Computed values

We ran r²SCAN on rhombohedral Ti₄Co₃ (space group R-3, No. 148) and found that its density of electronic states g(E) within roughly 0.4 eV on either side of the Fermi level is 0.801 states/eV per atom, its spin polarization P close to the Fermi level is 35.89 % and its maximum spin magnetic moment on a single atom is 1.326 μB.
We ran rVV10 on trigonal SnPt₂S₃Se₃ (space group P3m1, No. 156) (remark: without LO-TO splitting) and found that its top zone-centre optical mode is 300 cm⁻¹.